Relaxed structures from a DFT study of Se on As's site in Al4Sb3As (P-43m)

They can include metastable forms and reference structures, such as a clean host or a free molecule. Learned potentials proposed many of the starting structures, and made any amorphous part.

A periodic cell (Al24As5Sb18Se, charge +1), relaxed in r2SCAN+rVV10 with forces of up to 0.10 eV/Å left:
48
Lattice="-6.0351 -6.0351 6.0351 -6.0351 6.0351 6.0351 -6.0351 0 -12.0703" pbc="T T T"
Al -7.473 1.45 -7.473
Sb -9.039 -3.01 -6.065
As -6.035 0.006 -6.028
Sb -9.044 3.022 -6.017
Al -7.478 -1.446 -4.588
Al -10.617 1.438 -4.594
Al -4.588 1.456 -4.586
Al -10.556 -4.526 -4.535
Sb -12.087 -3.009 -3.018
Sb -9.048 -0.002 -3.024
Sb -3.025 -0.023 -3.024
Sb -12.043 3.027 -3.024
Sb -6.035 3.017 -3.018
Al -13.495 1.45 -1.455
Al -10.608 -1.449 -1.45
Al -4.613 -1.437 -1.446
Al -7.486 1.453 -1.449
Al -10.624 4.599 -1.432
Sb -9.051 -3.025 -0.003
As -12.055 0.005 -0.013
As -6.048 0.007 0.004
Sb -9.052 3.022 -0.003
Al -13.489 -1.439 1.436
Al -7.491 -1.45 1.441
Al -10.619 1.454 1.442
Al -4.605 1.452 1.444
Al -7.48 4.599 1.423
Al -1.502 -1.494 1.491
Sb -6.019 -3.014 3.007
Sb -15.077 -0.023 3.017
Sb -9.053 -0.001 3.009
Sb -3.022 0.026 3.018
Sb -12.07 3.018 3.011
Sb -6.062 3.025 3.011
Al -7.537 -4.536 4.531
Al -10.62 -1.446 4.576
Al -4.59 -1.441 4.585
Al -7.483 1.436 4.583
Al -13.514 1.455 4.581
Se -6.033 -6.033 6.028
As -12.066 0.003 6.019
As -6.031 0.007 6.029
Sb -9.059 3.022 6.005
Sb -9.061 -3.013 6.051
Al -7.475 -1.441 7.47
Al -10.626 1.449 7.462
Sb -9.042 0.024 9.038
Al -10.568 -1.491 10.57

A periodic cell (Al24As5Sb18Se, charge -1), relaxed in r2SCAN+rVV10:
48
Lattice="-6.0351 -6.0351 6.0351 -6.0351 6.0351 6.0351 -6.0351 0 -12.0703" pbc="T T T"
Al -7.468 1.412 -7.481
Sb -9.056 -3.009 -6.073
As -6.013 -0.026 -6.04
Sb -9.018 2.992 -6.03
Al -10.62 -4.511 -4.594
Al -7.484 -1.457 -4.606
Al -4.578 1.434 -4.599
Al -10.619 1.451 -4.59
Sb -12.1 -3.022 -3.022
Sb -6.058 -3.031 -3.025
Sb -9.059 -0.027 -3.025
Sb -3.005 0.017 -2.996
Sb -12.062 2.998 -2.996
Sb -6.04 3.003 -3.026
Al -10.64 -1.452 -1.451
Al -4.623 -1.432 -1.476
Al -13.534 1.434 -1.458
Al -7.479 1.417 -1.463
Al -10.602 4.592 -1.446
Sb -9.07 -3.006 -0.005
As -12.089 -0.008 -0.01
As -6.035 -0.006 -0.012
Sb -9.066 2.982 -0.004
Al -7.484 -1.45 1.428
Al -10.652 1.412 1.45
Al -4.594 1.44 1.439
Al -7.52 4.595 1.425
Al -13.501 -1.437 1.452
Sb -6.023 -3.019 2.991
Sb -15.119 0.011 2.97
Sb -9.062 -0.026 3.004
Sb -3.016 -0.015 3.004
Sb -6.062 3.006 2.979
Al -4.555 4.467 4.549
Al -7.51 -4.494 4.571
Al -10.642 -1.453 4.584
Al -4.609 -1.434 4.582
Al -13.559 1.439 4.583
Al -7.504 1.457 4.57
As -12.115 -0.023 6.011
As -6.047 0.045 6.027
Sb -9.107 2.998 6.008
Se -6.05 5.999 6.028
Sb -9.075 -3.002 6.051
Al -7.485 -1.433 7.471
Al -10.656 1.411 7.456
Al -7.545 4.461 7.522
Sb -9.084 -0.018 9.051

A periodic cell (Al48As11Sb36Se, charge +1), relaxed in r2SCAN+rVV10:
96
Lattice="6.0351 12.0703 6.0351 6.0351 6.0351 -12.0703 -6.0351 12.0703 -6.0351" pbc="T T T"
Sb 0.022 15.082 -15.08
Al 1.446 16.66 -13.497
As 0.001 12.07 -12.067
Sb -3.014 15.091 -12.07
Sb 3.02 15.088 -12.065
As 0 18.104 -12.059
Sb 3.016 21.119 -12.069
Sb 3.012 9.059 -12.047
Al 4.589 10.643 -10.623
Al 1.449 13.519 -10.62
Al -1.448 16.656 -10.615
Al 4.588 16.661 -10.62
Al 1.449 19.555 -10.615
Al 4.584 22.689 -10.621
Sb -3.012 12.09 -9.055
Sb 3.018 12.075 -9.05
Sb 0.005 15.09 -9.052
Sb 6.032 15.088 -9.053
Sb 3.016 18.102 -9.053
Sb 6.033 21.122 -9.051
Sb 3.017 24.14 -9.053
Sb 3.014 6.055 -9.047
Sb -0.001 9.056 -9.048
Sb 6.012 9.06 -9.045
Al 4.589 7.48 -7.463
Al 1.455 10.621 -7.483
Al 7.49 10.623 -7.478
Al -1.427 13.516 -7.481
Al 4.589 13.519 -7.48
Al 1.449 16.66 -7.478
Al 7.463 16.661 -7.479
Al 4.58 19.554 -7.486
Al 1.448 22.689 -7.487
Al 7.478 22.693 -7.487
Al 4.582 25.584 -7.481
Sb -3.01 15.094 -6.058
Sb 9.048 15.083 -6.058
As 0.002 6.035 -6.033
Sb -3.011 9.047 -6.013
Sb 3.018 9.055 -6.03
As 0.011 12.069 -6.035
As 6.04 12.07 -6.037
Sb 3.017 15.088 -6.037
As -0.002 18.106 -6.03
As 6.024 18.107 -6.033
Sb 3.017 21.125 -6.035
Al 1.45 7.485 -4.586
Al -1.427 10.625 -4.589
Al 4.592 10.625 -4.586
Al 1.455 13.519 -4.585
Al 7.482 13.517 -4.582
Al -1.443 16.658 -4.581
Al 4.583 16.654 -4.587
Al 1.453 19.552 -4.587
Al 7.465 19.55 -4.588
Al 4.588 22.687 -4.589
Al -4.525 13.583 -4.525
Al 10.565 16.596 -4.529
Sb 0.023 3.024 -3.023
Sb -3.014 6.033 -3.013
Sb 3.02 6.041 -3.018
Sb 0.005 9.053 -3.015
Sb 6.033 9.052 -3.018
Sb -3.012 12.05 -3.013
Sb 3.018 12.068 -3.02
Sb 0.002 15.085 -3.019
Sb 6.035 15.089 -3.018
Sb 3.018 18.105 -3.018
Sb -0.022 21.118 -3.022
Al 4.584 13.519 -1.454
Al 1.45 16.654 -1.451
Al 4.588 19.549 -1.452
Al 1.505 22.633 -1.504
Al 1.447 4.608 -1.446
Al -1.449 7.49 -1.448
Al 4.59 7.484 -1.446
Al 1.45 10.626 -1.447
Al -1.445 13.523 -1.445
Al 7.48 16.652 -1.447
Al -1.446 19.533 -1.446
Se 0.001 0 0.002
As 0.001 6.044 0.001
Sb 3.017 9.053 -0.003
As 0.001 12.07 0.001
As 6.037 12.072 -0.01
Sb 3.018 15.087 -0.002
As 0.001 18.094 0.001
Al 4.591 10.626 1.428
Al 1.445 13.524 1.446
Al 7.482 13.515 1.43
Al 4.583 16.658 1.444
Al 1.446 19.534 1.447
Al 1.45 7.49 1.451
Sb 3.015 6.032 3.014
Sb 3.012 12.048 3.012
Al 4.527 13.578 4.527

A periodic cell (Al24As5Sb18Se, charge +1), relaxed in HSE06:
48
Lattice="-6.0351 -6.0351 6.0351 -6.0351 6.0351 6.0351 -6.0351 0 -12.0703" pbc="T T T"
Al -7.477 1.453 -7.476
Sb -9.039 -3.009 -6.065
As -6.035 0.006 -6.028
Sb -9.044 3.023 -6.018
Al -7.481 -1.449 -4.584
Al -10.614 1.441 -4.59
Al -4.584 1.458 -4.583
Al -10.552 -4.523 -4.532
Sb -12.086 -3.009 -3.018
Sb -9.048 -0.002 -3.024
Sb -3.025 -0.022 -3.024
Sb -12.043 3.027 -3.024
Sb -6.035 3.017 -3.018
Al -10.605 -1.453 -1.454
Al -13.498 1.453 -1.459
Al -7.49 1.455 -1.453
Al -4.609 -1.44 -1.45
Al -10.62 4.596 -1.435
Sb -9.051 -3.025 -0.003
As -12.055 0.005 -0.013
As -6.048 0.006 0.004
Sb -9.052 3.022 -0.003
Al -7.495 -1.453 1.445
Al -13.493 -1.442 1.44
Al -10.615 1.456 1.445
Al -4.601 1.455 1.448
Al -7.483 4.596 1.427
Al -1.505 -1.497 1.494
Sb -6.019 -3.014 3.007
Sb -15.077 -0.023 3.017
Sb -9.053 0 3.009
Sb -3.022 0.026 3.018
Sb -12.07 3.018 3.011
Sb -6.062 3.025 3.012
Al -7.54 -4.533 4.528
Al -10.617 -1.449 4.573
Al -4.587 -1.444 4.581
Al -7.486 1.439 4.579
Al -13.517 1.458 4.578
Se -6.033 -6.033 6.028
As -12.066 0.003 6.019
As -6.032 0.007 6.029
Sb -9.059 3.022 6.005
Sb -9.061 -3.013 6.051
Al -7.479 -1.444 7.473
Al -10.622 1.452 7.465
Sb -9.042 0.024 9.039
Al -10.565 -1.494 10.566

A periodic cell (Al24As5Sb18Se, net moment 1 μB), relaxed in HSE06:
48
Lattice="-6.0351 -6.0351 6.0351 -6.0351 6.0351 6.0351 -6.0351 0 -12.0703" pbc="T T T"
Al -7.471 1.441 -7.478
Al -10.57 4.507 -7.533
Sb -9.045 -3.002 -6.064
As -6.022 -0.005 -6.035
Sb -9.028 3.012 -6.022
Al -10.58 -4.511 -4.555
Al -7.482 -1.449 -4.591
Al -10.613 1.453 -4.585
Al -4.577 1.455 -4.592
Sb -12.087 -3.008 -3.016
Sb -6.042 -3.018 -3.025
Sb -9.052 -0.008 -3.022
Sb -3.013 0.001 -3.015
Sb -12.054 3.019 -3.01
Al -10.617 -1.449 -1.45
Al -4.608 -1.435 -1.464
Al -7.481 1.444 -1.46
Al -13.513 1.452 -1.454
Al -10.608 4.597 -1.443
Sb -9.053 -3.011 -0.004
As -12.067 0.005 -0.008
As -6.036 0.005 -0.006
Sb -9.054 3.008 -0.005
Al -13.497 -1.435 1.448
Al -7.486 -1.447 1.439
Al -4.593 1.452 1.444
Al -7.495 4.595 1.43
Al -10.626 1.443 1.451
Sb -12.068 -3.018 3.013
Sb -6.019 -3.011 3.002
Sb -15.092 0.001 2.998
Sb -9.053 -0.007 3.008
Sb -3.015 0.014 3.012
Sb -6.054 3.018 2.998
Al -7.527 -4.513 4.546
Al -10.621 -1.449 4.578
Al -4.591 -1.434 4.581
Al -13.529 1.455 4.581
Al -7.493 1.454 4.575
As -12.082 -0.005 6.02
As -6.035 0.03 6.03
Sb -9.078 3.016 6.01
Se -6.037 6.028 6.03
Sb -9.062 -3.002 6.051
Al -7.479 -1.434 7.477
Al -10.632 1.438 7.467
Al -7.538 4.51 7.524
Sb -9.058 0.01 9.049

A periodic cell (Al24As5Sb18Se, charge -1), relaxed in HSE06:
48
Lattice="-6.0351 -6.0351 6.0351 -6.0351 6.0351 6.0351 -6.0351 0 -12.0703" pbc="T T T"
Al -7.471 1.415 -7.484
Sb -9.056 -3.008 -6.074
As -6.013 -0.026 -6.04
Sb -9.018 2.993 -6.03
Al -10.616 -4.508 -4.59
Al -7.488 -1.46 -4.603
Al -4.574 1.437 -4.595
Al -10.615 1.454 -4.587
Sb -12.099 -3.022 -3.022
Sb -6.058 -3.031 -3.025
Sb -9.059 -0.026 -3.025
Sb -3.005 0.017 -2.996
Sb -12.062 2.998 -2.995
Sb -6.04 3.003 -3.025
Al -10.637 -1.455 -1.454
Al -4.619 -1.435 -1.48
Al -13.538 1.437 -1.462
Al -7.482 1.42 -1.466
Al -10.599 4.589 -1.449
Sb -9.07 -3.005 -0.006
As -12.089 -0.008 -0.01
As -6.035 -0.006 -0.012
Sb -9.066 2.982 -0.004
Al -7.488 -1.453 1.431
Al -4.591 1.442 1.442
Al -7.524 4.592 1.429
Al -13.505 -1.44 1.455
Al -10.649 1.415 1.453
Sb -6.023 -3.019 2.991
Sb -15.119 0.012 2.97
Sb -9.062 -0.025 3.004
Sb -3.017 -0.014 3.004
Sb -6.062 3.006 2.979
Al -4.551 4.464 4.545
Al -7.514 -4.492 4.568
Al -10.639 -1.456 4.58
Al -4.605 -1.437 4.578
Al -13.562 1.442 4.579
Al -7.508 1.459 4.566
As -12.115 -0.023 6.011
As -6.048 0.045 6.027
Sb -9.107 2.999 6.008
Se -6.05 5.999 6.028
Sb -9.075 -3.002 6.051
Al -7.489 -1.436 7.474
Al -10.653 1.414 7.46
Al -7.548 4.458 7.526
Sb -9.084 -0.018 9.051

A periodic cell (Al24As5Sb18Se, charge +1), relaxed in DD-RSH-CAM:
48
Lattice="-6.0351 -6.0351 6.0351 -6.0351 6.0351 6.0351 -6.0351 0 -12.0703" pbc="T T T"
Al -7.476 1.452 -7.475
Sb -9.039 -3.009 -6.065
As -6.036 0.006 -6.028
Sb -9.044 3.023 -6.018
Al -7.48 -1.449 -4.585
Al -10.615 1.44 -4.591
Al -4.585 1.457 -4.583
Al -10.553 -4.524 -4.532
Sb -12.086 -3.009 -3.018
Sb -9.048 -0.002 -3.024
Sb -3.025 -0.022 -3.024
Sb -12.043 3.027 -3.024
Sb -6.035 3.017 -3.018
Al -10.605 -1.452 -1.453
Al -13.497 1.452 -1.458
Al -7.489 1.454 -1.452
Al -4.61 -1.44 -1.449
Al -10.621 4.597 -1.435
Sb -9.051 -3.025 -0.003
As -12.055 0.005 -0.013
As -6.048 0.006 0.004
Sb -9.052 3.022 -0.003
Al -7.494 -1.452 1.444
Al -13.492 -1.441 1.439
Al -10.616 1.455 1.445
Al -4.602 1.454 1.447
Al -7.482 4.597 1.426
Al -1.504 -1.497 1.493
Sb -6.019 -3.014 3.007
Sb -15.077 -0.023 3.017
Sb -9.053 0 3.009
Sb -3.022 0.026 3.018
Sb -12.07 3.018 3.011
Sb -6.062 3.025 3.012
Al -7.54 -4.534 4.528
Al -10.618 -1.449 4.573
Al -4.587 -1.444 4.582
Al -7.485 1.438 4.58
Al -13.516 1.457 4.579
Se -6.033 -6.033 6.028
As -12.066 0.003 6.019
As -6.032 0.007 6.029
Sb -9.059 3.022 6.005
Sb -9.061 -3.013 6.051
Al -7.478 -1.443 7.472
Al -10.623 1.451 7.465
Sb -9.042 0.024 9.039
Al -10.566 -1.493 10.567

A periodic cell (Al24As5Sb18Se, net moment 1 μB), relaxed in DD-RSH-CAM:
48
Lattice="-6.0351 -6.0351 6.0351 -6.0351 6.0351 6.0351 -6.0351 0 -12.0703" pbc="T T T"
Al -7.47 1.44 -7.477
Al -10.571 4.508 -7.533
Sb -9.045 -3.002 -6.064
As -6.022 -0.005 -6.035
Sb -9.028 3.012 -6.022
Al -10.581 -4.512 -4.556
Al -7.481 -1.448 -4.592
Al -10.613 1.452 -4.586
Al -4.578 1.454 -4.592
Sb -12.087 -3.008 -3.016
Sb -6.042 -3.018 -3.025
Sb -9.052 -0.008 -3.022
Sb -3.013 0.001 -3.015
Sb -12.054 3.019 -3.01
Al -4.609 -1.434 -1.463
Al -7.481 1.443 -1.46
Al -13.513 1.451 -1.453
Al -10.617 -1.449 -1.449
Al -10.608 4.598 -1.443
Sb -9.053 -3.011 -0.004
As -12.067 0.005 -0.008
As -6.036 0.005 -0.006
Sb -9.054 3.008 -0.005
Al -13.496 -1.435 1.448
Al -7.485 -1.446 1.438
Al -10.627 1.442 1.45
Al -4.593 1.452 1.443
Al -7.494 4.596 1.429
Sb -12.068 -3.018 3.013
Sb -6.019 -3.011 3.002
Sb -15.092 0.001 2.998
Sb -9.053 -0.007 3.008
Sb -3.015 0.014 3.012
Sb -6.054 3.018 2.998
Al -7.526 -4.513 4.546
Al -10.622 -1.448 4.579
Al -4.592 -1.433 4.581
Al -13.529 1.454 4.582
Al -7.493 1.453 4.576
As -12.082 -0.005 6.02
As -6.035 0.03 6.03
Sb -9.078 3.016 6.01
Se -6.037 6.028 6.03
Sb -9.062 -3.002 6.051
Al -7.479 -1.434 7.476
Al -10.633 1.438 7.466
Al -7.538 4.511 7.523
Sb -9.058 0.01 9.049

A periodic cell (Al24As5Sb18Se, charge -1), relaxed in DD-RSH-CAM:
48
Lattice="-6.0351 -6.0351 6.0351 -6.0351 6.0351 6.0351 -6.0351 0 -12.0703" pbc="T T T"
Al -7.471 1.414 -7.483
Sb -9.056 -3.008 -6.074
As -6.013 -0.026 -6.04
Sb -9.018 2.993 -6.03
Al -10.617 -4.509 -4.591
Al -7.487 -1.46 -4.603
Al -4.575 1.436 -4.596
Al -10.616 1.453 -4.587
Sb -12.099 -3.022 -3.022
Sb -6.058 -3.031 -3.025
Sb -9.059 -0.027 -3.025
Sb -3.005 0.017 -2.996
Sb -12.062 2.998 -2.995
Sb -6.04 3.003 -3.025
Al -10.637 -1.454 -1.454
Al -4.62 -1.434 -1.479
Al -13.537 1.436 -1.461
Al -7.482 1.419 -1.466
Al -10.599 4.59 -1.449
Sb -9.07 -3.005 -0.006
As -12.089 -0.008 -0.01
As -6.035 -0.006 -0.012
Sb -9.066 2.982 -0.004
Al -7.487 -1.453 1.43
Al -4.592 1.441 1.441
Al -7.523 4.593 1.428
Al -13.504 -1.439 1.455
Al -10.649 1.414 1.453
Sb -6.023 -3.019 2.991
Sb -15.119 0.011 2.97
Sb -9.062 -0.026 3.004
Sb -3.016 -0.014 3.004
Sb -6.062 3.007 2.979
Al -4.552 4.465 4.546
Al -7.513 -4.492 4.569
Al -10.64 -1.455 4.581
Al -4.606 -1.436 4.579
Al -13.561 1.441 4.58
Al -7.507 1.459 4.567
As -12.115 -0.023 6.011
As -6.048 0.045 6.027
Sb -9.107 2.998 6.008
Se -6.05 5.999 6.028
Sb -9.075 -3.002 6.051
Al -7.488 -1.435 7.473
Al -10.653 1.413 7.459
Al -7.547 4.459 7.525
Sb -9.084 -0.018 9.051
